First-principles data

Crystal	Case	Method	Remark	Result
the transition state of the gas-phase ligand exchange RhF6 + Zn(C2H5)2 → Rh(C2H5)F5 + Zn(C2H5)F	quartet path, step 2 of 2	ωB97X-D3(BJ)	-	imaginary frequency ν‡ (absolute value) 224 cm⁻¹; length of the additional Rh-C bond between the two reactants 2.79 Å; Mayer bond order for the additional inter-reactant Rh-C bond 0.15; r(F-Zn) for the shorter additional inter-reactant bond 1.98 Å; Mayer bond order of the shorter additional F-Zn bond between the two reactants 0.34; F···Zn separation in the longer of the additional bonds joining the reactants 2.00 Å
transition state of the gas-phase protolysis MoH2(EtCp)2 + HCl → MoH2(EtCp)Cl + EtCpH	singlet path; EtCpH: 1-ethylcyclopentadiene	ωB97X-D3(BJ)	-	imaginary frequency ν‡ (absolute value) 322 cm⁻¹; Hirshfeld charge of the first reactant fragment 0.52 e
the transition state of the gas-phase silylation Pt(CH3)3Cp + SiH4 → Pt(SiH3)(CH3)2Cp + CH4	singlet path, step 1 of 2	ωB97X-D3(BJ)	-	imaginary frequency ν‡ (absolute value) 45 cm⁻¹; length of the additional Pt-H bond between the two reactants 1.62 Å; Mayer bond order for the additional inter-reactant Pt-H bond 0.47; length of the additional C-Si bond between the two reactants 2.72 Å; Mayer bond order for the additional inter-reactant C-Si bond 0.17; Hirshfeld charge of the first reactant fragment 0.00 e
the transition state of the gas-phase ligand exchange GeH3Cl + AlH3 → GeH4 + AlH2Cl	singlet path	ωB97X-D3(BJ)	-	imaginary frequency ν‡ (absolute value) 287 cm⁻¹; length of the additional Ge-Al bond between the two reactants 3.03 Å; Mayer bond order for the additional inter-reactant Ge-Al bond 0.18; Hirshfeld charge of the first reactant fragment 0.10 e
transition state of the gas-phase abstraction ScCp2Cl + H → ScCp2 + HCl	doublet path	ωB97X-D3(BJ)	-	imaginary frequency ν‡ (absolute value) 234 cm⁻¹; Hirshfeld charge of the first reactant fragment -0.15 e; sum of atomic spin populations over the first reactant 0.99
TS of the protolysis W(CH3)6(g) + HCl(g) → W(CH3)5Cl(g) + CH4(g)	singlet path	ωB97X-D3(BJ)	-	imaginary frequency ν‡ (absolute value) 341 cm⁻¹; Hirshfeld charge of the first reactant fragment -0.03 e
transition state of the gas-phase oxidative addition Ru(cymene) + CH3OH → RuH(cymene)(CH3O)	triplet path; cymene: p-cymene	ωB97X-D3(BJ)	-	imaginary frequency ν‡ (absolute value) 1304 cm⁻¹; Hirshfeld charge of the first reactant fragment 0.16 e; sum of atomic spin populations over the first reactant 1.63
TS of the protolysis Ti(NH2)2Cl2(g) + NH3(g) → Ti(NH2)3Cl(g) + HCl(g)	singlet path	ωB97X-D3(BJ)	-	imaginary frequency ν‡ (absolute value) 53 cm⁻¹; Hirshfeld charge of the first reactant fragment -0.04 e
TS of the protolysis Ti(CH3O)2Cl2(g) + CH3OH(g) → Ti(CH3O)3Cl(g) + HCl(g)	singlet path	ωB97X-D3(BJ)	-	imaginary frequency ν‡ (absolute value) 547 cm⁻¹; Hirshfeld charge of the first reactant fragment -0.08 e
the transition state of the gas-phase oxidative addition IrH(PF3)3 + NH3 → IrH2(NH2)(PF3)3	singlet path	ωB97X-D3(BJ)	-	imaginary frequency ν‡ (absolute value) 1380 cm⁻¹; Hirshfeld charge of the first reactant fragment 0.04 e
transition state of the gas-phase oxygen transfer IrCp + N2O → IrOCp + N2	triplet path	ωB97X-D3(BJ)	-	imaginary frequency ν‡ (absolute value) 513 cm⁻¹; r(Ir-N) for the shorter additional inter-reactant bond 2.16 Å; Mayer bond order of the shorter additional Ir-N bond between the two reactants 0.49; Ir···N separation in the longer of the additional bonds joining the reactants 2.49 Å; Ir–N Mayer bond order (longer extra bond linking the reactants) 0.13; Hirshfeld charge of the first reactant fragment 0.27 e
transition state of the gas-phase reaction Hf(CH3O)(MeCp)2(CH3) + HOSiH2OSiH2OH → Hf(OSiH2OSiH2OH)(CH3O)(MeCp)(CH3) + MeCpH	singlet path, step 2 of 2; path: direct proton transfer from the second OH; second reactant: a molecular model of a pair of neighbouring silanols; surface modeled: silica; MeCpH: 1-methylcyclopentadiene	ωB97X-D3(BJ)	-	imaginary frequency ν‡ (absolute value) 964 cm⁻¹; length of the additional Hf-O bond between the two reactants 2.25 Å; Mayer bond order for the additional inter-reactant Hf-O bond 0.46; Hirshfeld charge of the first reactant fragment 0.19 e
transition state of the gas-phase ligand exchange Ni(tmeda)Cl2 + SiH2I2 → Ni(tmeda)ClI + SiH2ClI	triplet path; tmeda: tetramethylethylenediamine	ωB97X-D3(BJ)	-	imaginary frequency ν‡ (absolute value) 96 cm⁻¹; Hirshfeld charge of the first reactant fragment 0.18 e; sum of atomic spin populations over the first reactant 1.93
the transition state of the gas-phase addition CrO2Cl2 + NH3 → Cr(NH2O)(OH)Cl2	singlet path, step 1 of 2	ωB97X-D3(BJ)	spin-contaminated	imaginary frequency ν‡ (absolute value) 1326 cm⁻¹; length of the additional Cr-N bond between the two reactants 3.00 Å; Mayer bond order for the additional inter-reactant Cr-N bond 0.15; length of the additional O-N bond between the two reactants 1.75 Å; Mayer bond order for the additional inter-reactant O-N bond 0.56; Hirshfeld charge of the first reactant fragment -0.46 e
the transition state of the gas-phase abstraction Zn(CH3)2 + O → Zn(CH2)(CH3) + OH	triplet path	ωB97X-D3(BJ)	-	imaginary frequency ν‡ (absolute value) 1530 cm⁻¹; length of the additional Zn-O bond between the two reactants 1.82 Å; Mayer bond order for the additional inter-reactant Zn-O bond 0.88; length of the additional C-O bond between the two reactants 2.40 Å; Mayer bond order for the additional inter-reactant C-O bond 0.14; Hirshfeld charge of the first reactant fragment 0.38 e
TS of the protolysis RuClF4(g) + HCl(g) → RuCl2F3(g) + HF(g)	quartet path	ωB97X-D3(BJ)	-	imaginary frequency ν‡ (absolute value) 734 cm⁻¹; Hirshfeld charge of the first reactant fragment -0.08 e; sum of atomic spin populations over the first reactant 2.97
transition state of the gas-phase abstraction Ni(tmeda)Cl2 + NH2 → Ni(CH3N(CH2)CH2CH2N(CH3)CH3)Cl2 + NH3	doublet path; tmeda: tetramethylethylenediamine	ωB97X-V	spin-contaminated	imaginary frequency ν‡ (absolute value) 1194 cm⁻¹; length of the additional Ni-N bond between the two reactants 1.93 Å; Mayer bond order for the additional inter-reactant Ni-N bond 0.64; Hirshfeld charge of the first reactant fragment -0.07 e; sum of atomic spin populations over the first reactant 0.53
activated complex through which SnCl4 and SiF4 exchange ligands in the gas phase to form SnCl3F and SiClF3	singlet path	ωB97X-D3(BJ)	-	imaginary frequency ν‡ (absolute value) 48 cm⁻¹; Hirshfeld charge of the first reactant fragment 0.20 e
activated complex through which InCl3 and SiF4 exchange ligands in the gas phase to form InCl2F and SiClF3	singlet path	ωB97X-D3(BJ)	-	imaginary frequency ν‡ (absolute value) 63 cm⁻¹; Hirshfeld charge of the first reactant fragment 0.18 e
transition state of the gas-phase protolysis B(CH3)3 + CH3C(O)OH → B(CH3)2(OC(CH3)(O)) + CH4	singlet path	ωB97X-D3(BJ)	-	imaginary frequency ν‡ (absolute value) 1212 cm⁻¹; Hirshfeld charge of the first reactant fragment -0.11 e
the transition state of the gas-phase protolysis NbCl4I + HI → NbCl3I2 + HCl	singlet path	ωB97X-D3(BJ)	-	imaginary frequency ν‡ (absolute value) 637 cm⁻¹; Hirshfeld charge of the first reactant fragment -0.03 e
the transition state of the gas-phase protolysis MoO2Br2 + CH3C(O)OH → MoO2(CH3C(O)O)Br + HBr	singlet path	ωB97X-D3(BJ)	-	imaginary frequency ν‡ (absolute value) 47 cm⁻¹; Hirshfeld charge of the first reactant fragment 0.05 e
transition state of the gas-phase addition Ta((CH3)3CN)(N(CH3)2)3 + Si2H6 → Ta(SiH3NC(CH3)3)(N(CH3)2)3(SiH3)	singlet path	ωB97X-D3(BJ)	-	imaginary frequency ν‡ (absolute value) 238 cm⁻¹; length of the additional Ta-Si bond between the two reactants 2.82 Å; Mayer bond order for the additional inter-reactant Ta-Si bond 0.28; r(Ta-H) for the shorter additional inter-reactant bond 2.18 Å; Mayer bond order of the shorter additional Ta-H bond between the two reactants 0.23; Ta···H separation in the longer of the additional bonds joining the reactants 2.34 Å
TS of the protolysis SiCl(CH3)2(OCH3)(g) + CH3OH(g) → SiCl(CH3)(OCH3)2(g) + CH4(g)	singlet path	ωB97X-D3(BJ)	-	imaginary frequency ν‡ (absolute value) 1172 cm⁻¹; length of the additional Si-H bond between the two reactants 1.87 Å; Mayer bond order for the additional inter-reactant Si-H bond 0.13; Hirshfeld charge of the first reactant fragment -0.15 e
the transition state of the gas-phase protolysis Si(CH3)3(N(CH3)2) + CH3SH → Si(CH3)2(N(CH3)2)(SCH3) + CH4	singlet path	ωB97X-D3(BJ)	-	imaginary frequency ν‡ (absolute value) 865 cm⁻¹; length of the additional Si-H bond between the two reactants 1.84 Å; Mayer bond order for the additional inter-reactant Si-H bond 0.16; Hirshfeld charge of the first reactant fragment 0.23 e
transition state of the gas-phase silylation Rh(hfac)(CO)2 + SiH2Cl2 → Rh(SiHCl2)(CO)2 + Hhfac	singlet path, step 1 of 2; Hhfac: hexafluoroacetylacetone (enol), hfac: hexafluoroacetylacetonate	ωB97X-D3(BJ)	-	imaginary frequency ν‡ (absolute value) 115 cm⁻¹; length of the additional Rh-H bond between the two reactants 1.82 Å; Mayer bond order for the additional inter-reactant Rh-H bond 0.36; Hirshfeld charge of the first reactant fragment 0.07 e
the transition state of the gas-phase protolysis PtH(MeCp)(CH3)2 + H2 → PtH2(MeCp)(CH3) + CH4	singlet path	ωB97X-D3(BJ)	-	imaginary frequency ν‡ (absolute value) 944 cm⁻¹; length of the additional Pt-H bond between the two reactants 1.67 Å; Mayer bond order for the additional inter-reactant Pt-H bond 0.36; Hirshfeld charge of the first reactant fragment -0.05 e
second transition state in the aqueous cleavage of the Si-N bond of Si(NH2)2(OH)-NHSiH3 (a cluster model of silicon nitride) by HF with acetic acid	3 further explicit waters, etchant at 1 mol/L, its parts already together, associative path; at this point: H transfer	B3LYP-D4/C-PCM	-	imaginary frequency (absolute value) 769 cm⁻¹
transition state of the gas-phase silylation Ru(Me-amd)2(CO)2 + SiH2Cl2 → Ru(Me-amd)(SiHCl2)(CO)2 + HMe-amd	singlet path; HMe-amd: N,N'-dimethylacetamidine, Me-amd: N,N'-dimethylacetamidinate	ωB97X-D3(BJ)	-	imaginary frequency ν‡ (absolute value) 34 cm⁻¹; length of the additional Ru-H bond between the two reactants 1.71 Å; Mayer bond order for the additional inter-reactant Ru-H bond 0.38; length of the additional N-Si bond between the two reactants 2.03 Å; Mayer bond order for the additional inter-reactant N-Si bond 0.53; Hirshfeld charge of the first reactant fragment 0.22 e
aqueous first transition state for cleaving the Al-Sb bond of Al(OH)2(H2O)-SbH2 (an AlSb cluster) by acid hydrolysis involving H3O⁺	3 further explicit waters, etchant at 1 mol/L, hydrolysis; at this point: Al-Sb breaks	B3LYP-D4/C-PCM	-	imaginary frequency (absolute value) 77 cm⁻¹
transition state for the gas-phase abstraction reaction RhH(PF3)4 + Cl → Rh(PF3)4 + HCl	doublet path	ωB97X-D3(BJ)	-	imaginary frequency ν‡ (absolute value) 688 cm⁻¹; length of the additional Rh-Cl bond between the two reactants 2.86 Å; Mayer bond order for the additional inter-reactant Rh-Cl bond 0.41; Hirshfeld charge of the first reactant fragment 0.26 e; sum of atomic spin populations over the first reactant 0.67
activated complex through which WH3(O)F and SiH4 exchange ligands in the gas phase to form WH4(O) and SiH3F	singlet path	ωB97X-V	-	imaginary frequency ν‡ (absolute value) 316 cm⁻¹; length of the additional W-Si bond between the two reactants 3.03 Å; Mayer bond order for the additional inter-reactant W-Si bond 0.21; Hirshfeld charge of the first reactant fragment -0.05 e